DFT-r2SCAN gives CrB-type VB a formation energy of -0.92 eV per atom. In experiments on VB (Cmcm), the formation enthalpy is -138.49 kJ/mol (298 K).
DFT-r2SCAN gives Rb₄PuF₁₀ [P4/m] a formation energy of -3.04 eV per atom.
DFT-r2SCAN predicts that Sr3HfTi2O9 [P-3m1] has a formation energy of -3.50 eV per atom.
DFT-r2SCAN gives ScRuAgIn [F4̄3m] a formation energy of -0.28 eV per atom.
r²SCAN+rVV10 gives BaInBrCl₂ [P2₁/m] a formation energy of -2.00 eV per atom.
DFT-r2SCAN predicts that ZrRu4Ga3 [R-3m] has a formation energy of -0.49 eV per atom.
r²SCAN+U gives Ag₂PbNpBr₈ [P1̄] a formation energy of -1.08 eV per atom.
r²SCAN+rVV10 predicts that KCaCu₂Cl₆ [P1̄] has a formation energy of -1.61 eV per atom.
r²SCAN+U gives K₄NpPu₃O₁₂ [C2/m] a formation energy of -2.84 eV per atom.
DFT-r2SCAN predicts that orthorhombic Al₂W₃O₁₂ has a formation energy of -2.59 eV per atom.
r²SCAN+rVV10 gives BeGeBr₄ [Cmcm] a formation energy of -0.79 eV per atom.
DFT-r2SCAN predicts that Pu2Sc2CBi2 [I4/mmm] has a formation energy of -0.83 eV per atom.
r²SCAN+rVV10 predicts that C26H16N4O4 [P-1] has a formation energy of -0.14 eV per atom.
DFT-r2SCAN gives Mg₂InGa₂ [P4/mbm] a formation energy of -0.09 eV per atom.
DFT-r2SCAN gives HfTaCAs [P6₃mc] a formation energy of -0.93 eV per atom.
DFT-r2SCAN predicts that Pt6CuIn [P4/mmm] has a formation energy of -0.26 eV per atom.